Computed values

rhombohedral Al₈TiSc₃ in No. 160
functional: r²SCAN
magnetisation μ0M: 0.014 T
spin polarization at the Fermi level: -13 %

rhombohedral SnCr₂ZnO₆ in No. 146
functional: r2SCAN+U
magnetisation μ0M: 0.67 T